Computed values

Crystal & Space group & System & Method & Remark & Result \\
\hline
PbSe$_2$Te$_2$Zn$_3$ & Cm & - & PBEsol & - & formation energy -0.30 eV per atom \\
AuLaOSe & P4/nmm & - & DD-RSH-CAM & - & theoretical smallest direct gap 1.607 eV \\
K3Cl2Br & P-3m1 & - & HSE06 & - & theoretical band gap 5.74 eV \\
AlGa$_3$PSb$_3$ & Cm & (010) in-plane biaxial strain of +1% & PET-OMat-S (machine-learned potential) & without LO-TO splitting & highest zone-center phonon 361 cm⁻¹ \\
AlInS$_3$ & C2/m & - & DD-RSH-CAM & - & theoretical band gap 2.84 eV \\
InNb$_5$ & P$\bar{6}$2m & - & optB86b-vdW & - & formation energy 0.22 eV per atom \\
NiCrF6 & R-3 & - & r2SCAN & not the ground state & volume 11.3 Å³ per atom \\
Cu$_3$In$_2$Ni & P$\bar{3}$m1 & - & HISS & - & density of states within about 0.2 eV of the Fermi level 0.239 states/eV per atom \\
I$_3$Li$_7$O$_2$ & I4/mmm & - & PBEsol & - & shear modulus (Hill average) 19.92 GPa; Young's modulus (Hill average) 47.86 GPa; elastic constant C11 64.75 GPa; elastic constant C12 22.70 GPa; elastic constant C13 16.30 GPa \\
half-Heusler ZrNiGe & F-43m & +1.5% biaxial strain in the (001) plane & GW (G0W0@HSE06) & - & theoretical smallest direct gap 1.846 eV \\
FeInRh$_2$ & P4/mmm & at a pressure of 3 GPa & r2SCAN & without LO-TO splitting & highest zone-center phonon 253 cm⁻¹ \\
AsGa$_2$PS$_6$Se$_2$ & P1 & - & LDA & - & hole mass (harmonic mean over directions) 0.817 m_e \\
KLuO$_2$ & P6$_3$/mmc & sheared by +2.25% between the [1$\bar{1}$00] and [11$\bar{2}$0] axes & MACE-MPA-0 (machine-learned potential) & - & lowest optical phonon at the zone centre (negative if imaginary) 38.52 cm⁻¹ \\
Cr$_3$Ga$_2$Mn & P4mm & - & rSCAN & - & theoretical band gap 0.00 eV \\
NbRu$_6$Si$_4$W & I4/mmm & at a pressure of 6 GPa & r2SCAN & - & lowest optical phonon at the zone centre (negative if imaginary) 56.13 cm⁻¹ \\
Ba$_5$Se$_4$SrTe$_2$ & C2/m & - & PBEsol & - & volume 36.3 Å³ per atom \\